DFT results

When HPtTi [P4/nmm] is calculated with DFT-r2SCAN, the formation energy per atom is -0.7 eV/atom.
When GaSb with 10^19.95 zinc dopant atoms per cubic centimetre, synthesized at 700 °C with the anion share set to 0.65 is calculated with r²SCAN (remark: in holes, at the solubility limit), the log10 doping limit (cm⁻³) is 20.79.